Simulation summary

aqueous [Cd(C6H5O7)(OH)(H2O)2]²⁻, octahedral, singlet, ligand bound by 1 alcohol OH and 2 carboxyl O, protonated at coordinated alcohol O; ligand, in any protonation state: citrate by B3LYP-D4/C-PCM with 12 explicit outer waters => average Cd–O(carboxyl) bond length 2.338 Å, mean interatomic distance from Cd to the ligand's alcoholic OH 2.399 Å, mean Cd–O(hydroxido) bond length 2.181 Å, mean Cd–O(H2O) bond length 2.388 Å, no. of H-bonds donated to outer H₂O 4, n<sub>HB</sub> accepted from outer-shell waters 11